Calculated properties

r²SCAN gives cleavage along the (100) plane of BaTiO$_{3}$ (barium titanate) (P4mm) (tetragonal perovskite structure, cut between atomic planes 1.99 Å apart, with Ti and O outermost on one side and Ba and O on the other) (remark: in r2SCAN the structure is unstable, or nearly so, even before it's strained) an unrelaxed separation energy at an opening displacement of 0.15 Å of 0.101 J m⁻², an unrelaxed separation energy at an opening displacement of 0.3 Å of 0.325 J m⁻², an unrelaxed separation energy at an opening displacement of 0.45 Å of 0.593 J m⁻², an unrelaxed separation energy at an opening displacement of 0.6 Å of 0.864 J m⁻², an unrelaxed separation energy at an opening displacement of 0.8 Å of 1.198 J m⁻² and an unrelaxed separation energy at an opening displacement of 1.05 Å of 1.546 J m⁻².

HSE gives hydrogen interstitial (H_i) in amorphous In-Zn oxide with In:Zn = 1:5 (150-atom supercell, sample 6, E$_{F}$ at the CBM, referenced to ½H$_{2}$) (remark: a learned potential made the glass; the activation energy is too high, to judge by measurements; the highest saddle's energy is only estimated) an E$_{form}$,min + E$_{mig}$ (long-range), charge +1 of 0.00 eV.